Simulation summary

r2SCAN meta-GGA predicts that H_i in the interfacial region of Si$_3$N$_4$ on Si(111) (0.9 Å into the amorphous Si3N4 from interface 1, bonded to 1 N at charge +1, bonded to 1 N at charge -1) (remark: one site in one model; one charge is only metastable; the H stays a proton, with its electrons on the stack's own atoms; the same calculation in HSE06 missed its lab check) has an E$_t$ − E$_v$ (+1/0), Si of 1.37 eV and an E$_t$ − E$_v$ (+1/-1), Si of 1.05 eV.
HISS predicts that Ge on Si's site near the interface of HfO2/SiO2 on Si(001) (1.2 Å into the amorphous SiO2 from interface 2, the first interface of SiO2 with HfO2, at a site bonded to 4 O) (remark: one site in one model; includes a wider rearrangement of the stack; the same calculation in HSE06 missed its lab check) has an E$_t$ − E$_v$ (0/-2), Si of 1.00 eV.
HISS predicts that a Si vacancy with added 3 H near the interface of SiO$_2$ on Si(001) (model 2) (2.7 Å into the Si from interface 1) (remark: one site in one model; includes a wider rearrangement of the stack; the same calculation in HSE06 missed its lab check) has an E$_t$ − E$_v$ (+1/0), Si of 0.43 eV.